Au1 Gd1 Ge1 in P6₃mc, hexagonal was studied in r2SCAN, where its density equals 11.04 g/cm3, its energy relative to competing phases equals -104 meV/atom, its cohesive energy (E_coh) equals 4.66 eV/atom and its total DOS at the Fermi energy equals 0.14 per eV per atom.